crystal  symmetry  case  method  remark  result
3C-carborundum  #216  Ta incorporated on the C sublattice  DD-RSH-CAM  spin-orbit coupling matters here, and is left out; a less sure level; less sure for a partly filled d or f shell  (3+/+) charge transition level above the VBM 0.93 eV; (3+/+) charge transition level below the CBM 1.51 eV; (+/0) charge transition level above the VBM 2.39 eV; (+/0) charge transition level below the CBM 0.05 eV
diamond cubic Si  Fd-3m  In on Si's site next to a vacancy of Si, in its lowest form at each charge  DFT-r2SCAN  the spin is unsure  (0/-) charge transition level above the VBM 0.44 eV; pressure coefficient of ε(0/-1) − EV 0 meV/GPa; pressure coefficient of the depth of the (0/-1) charge transition level below the conduction band edge -18 meV/GPa
oxygen interstitial (O_i) in amorphous InGaZnO4  -  at a site where it rests at charge 0 as a peroxide ion, with O bonded to Ga at 1.96 Å, Zn at 2.07 Å, In at 2.38 Å, and O bonded to Ga at 2.05 Å, Ga at 2.12 Å, In at 2.38 Å  DFT-HSE06  a learned potential made the glass; not checked against measurements, and a related check on crystals missed; one site in one model; includes a lasting rearrangement of the glass  (0/2-) charge transition level above the VBM 1.55 eV
h-BN  P63/mmc  P on B's site  G₀W₀@r²SCAN + r²SCAN+rVV10 relaxation energies  an unsure finite-size correction; the host's gap may be too narrow; not converged with the cell's size; not checked against measurements  (2+/+) charge transition level above the VBM 1.64 eV
alpha-quartz SiO2  P3221  interstitial Li  DD-RSH-CAM  a lower state may be missing; the host's gap may be too wide; this method missed its lab check  (+/0) charge transition level above the VBM 9.74 eV; (+/0) charge transition level below the CBM 1.19 eV
N on O's site in amorphous In-Ga-Zn oxide (In:Ga:Zn = 2:1:1)  -  mean over sites  DFT-r2SCAN  a learned potential made the glass; not checked against measurements, and a related check on crystals missed  (+/-) charge transition level above the VBM 0.66 eV
a-InGaZnO (In:Ga:Zn = 3:1:1) with one O atom replaced by N  -  at an O site originally bonded to Ga at 1.85 Å, Ga at 1.95 Å, In at 2.16 Å  DFT-HSE06  a learned potential made the glass; not checked against measurements, and a related check on crystals missed; one site in one model  (+/-) charge transition level above the VBM 2.14 eV
ordered Hf0.5Zr0.5O2  #4  B incorporated on the Hf sublattice, an ordered alloy  r²SCAN with HSE06 band edges  the host's gap may be too narrow; the carriers probably lie mostly on the host's atoms; this method missed its lab check  (+/-) charge transition level above the VBM 1.16 eV; (+/-) charge transition level below the CBM 4.55 eV
zirconium(IV) oxide (ZrO2)  #137  Ir incorporated on the Zr sublattice  DFT-HSE06  spin-orbit coupling matters here, and is left out; less sure for a partly filled d or f shell; the host's gap may be too narrow  (6+/2+) charge transition level above the VBM 1.33 eV; (6+/2+) charge transition level below the CBM 4.41 eV; (2+/+) charge transition level above the VBM 1.71 eV; (2+/+) charge transition level below the CBM 4.03 eV; (+/0) charge transition level above the VBM 2.22 eV; (+/0) charge transition level below the CBM 3.52 eV
sinoite (disilicon dinitride oxide)  -  Li incorporated on the Si sublattice  r²SCAN with HSE06 band edges  an unsure finite-size correction; the host's gap may be too narrow; the carriers probably lie mostly on the host's atoms  (3+/+) charge transition level above the VBM 0.72 eV; (3+/+) charge transition level below the CBM 5.89 eV
substitutional defect P_Se in an unsupported 2H-MoSe2 sheet one monolayer thick  -  -  DFT-HSE06  such values missed their lab check  (0/-) charge transition level above the VBM 0.69 eV; (0/-) charge transition level below the CBM 1.28 eV; (0/-1) transition level referenced to vacuum -5.03 eV
tetragonal germanium(IV) oxide  -  Ga incorporated on the Ge sublattice  r²SCAN with HSE06 band edges + a polaron self-interaction correction  the host's gap may be too narrow; this method missed its lab check  (0/-) charge transition level above the VBM 0.66 eV; (0/-) charge transition level below the CBM 3.10 eV
hexagonal gallium mononitride  -  W interstitial, net spin 0 μB at charge +4 and 1 μB at charge +3, in a metastable form at charge +4  HISS  this method missed its lab check  (4+/3+) charge transition level above the VBM 1.17 eV; (4+/3+) charge transition level below the CBM 2.89 eV
diamond (carbon)  -  H interstitial, in its lowest form at each charge  DFT-r2SCAN  -  (0/-) charge transition level above the VBM 3.38 eV; pressure coefficient of ε(0/-1) − EV 3 meV/GPa; pressure coefficient of the depth of the (0/-1) charge transition level below the conduction band edge 2 meV/GPa
rock-salt magnesium monoxide  -  Ga incorporated on the Mg sublattice  DD-RSH-CAM  a lower state may be missing; the host's gap may be too wide; this method missed its lab check  (+/-) charge transition level above the VBM 7.27 eV; (+/-) charge transition level below the CBM 1.25 eV
N on S's site beside N on S's site in the same plane in free-standing monolayer 2H-WS2  -  -  dielectric-dependent range-separated hybrid r²SCAN  such values missed their lab check  (0/-) charge transition level above the VBM 1.43 eV; (0/-) charge transition level below the CBM 1.50 eV; (0/-1) transition level referenced to vacuum -5.00 eV; (-/2-) charge transition level above the VBM 2.50 eV; (-/2-) charge transition level below the CBM 0.43 eV; (-1/-2) transition level referenced to vacuum -3.93 eV
an extra Ga atom in amorphous Si3N4  -  mean over cells' lowest sites  DFT-r2SCAN  not checked against measurements; a learned potential made the glass; the guest binds to a flaw of the glass in some cells  (3+/+) charge transition level above the VBM 0.69 eV
zinc-blende SiGe  F-43m  C on Si's site next to a vacancy of Si, an ordered alloy, net spin 0 μB at charge 0 and 1 μB at charge -1  HISS  the same atoms are lower as another defect; the spin is unsure; this method missed its lab check  (0/-) charge transition level above the VBM 0.68 eV; (0/-) charge transition level below the CBM 0.67 eV
Co interstitial inside the layer of free-standing monolayer 2H-MoTe2  -  -  dielectric-dependent range-separated hybrid r²SCAN  the defect holds the carrier little better than the perfect sheet does; a charge is only barely stable; such values missed their lab check  (0/-) charge transition level above the VBM 1.76 eV; (0/-) charge transition level below the CBM 0.15 eV; (0/-1) transition level referenced to vacuum -3.64 eV; (-/2-) charge transition level above the VBM 2.00 eV; (-/2-) charge transition level below the CBM -0.09 eV; (-1/-2) transition level referenced to vacuum -3.40 eV
β-trisilicon tetranitride  -  S incorporated on the N sublattice, in its lowest form at each charge  DFT-HSE06  a doubtful state; its two charges lie on unlike sites or axes; not checked against measurements  (-/3-) charge transition level above the VBM 4.69 eV; pressure coefficient of ε(-1/-3) − EV -24 meV/GPa; pressure coefficient of the depth of the (-1/-3) charge transition level below the conduction band edge 38 meV/GPa
corundum-type gallium sesquioxide  -  Fe interstitial  DFT-HSE06  a lower state may be missing; less sure for a partly filled d or f shell; the host's gap may be too narrow; this method missed its lab check  (4+/3+) charge transition level above the VBM 0.89 eV; (4+/3+) charge transition level below the CBM 3.74 eV; (3+/2+) charge transition level above the VBM 2.06 eV; (3+/2+) charge transition level below the CBM 2.58 eV; (2+/+) charge transition level above the VBM 4.47 eV; (2+/+) charge transition level below the CBM 0.17 eV
interstitial In atom in Si-rich hydrogenated amorphous silicon nitride (a-SiN:H) containing 13 at.% H  -  mean over cells' lowest sites  DFT-r2SCAN  not checked against measurements; the glass is a bond-switching model; a charge between them is left out, as it didn't stay on the guest; inside a band  (3+/+) charge transition level above the VBM -0.38 eV
in-layer W interstitial in free-standing 2H Janus WSSe monolayer  -  -  r²SCAN+rVV10 + SOC  the same atoms are lower as another defect; a charge between them is left out, and may be lower; such values missed their lab check  (0/2-) charge transition level above the VBM 1.84 eV; (0/2-) charge transition level below the CBM -0.26 eV; (0/-2) transition level referenced to vacuum -3.59 eV
Mg_In in free-standing monolayer InSe  -  -  dielectric-dependent range-separated hybrid r²SCAN  such values missed their lab check  (+/0) charge transition level above the VBM 1.03 eV; (+/0) charge transition level below the CBM 2.15 eV; (+1/0) transition level referenced to vacuum -5.91 eV; (0/-) charge transition level above the VBM 1.58 eV; (0/-) charge transition level below the CBM 1.60 eV; (0/-1) transition level referenced to vacuum -5.37 eV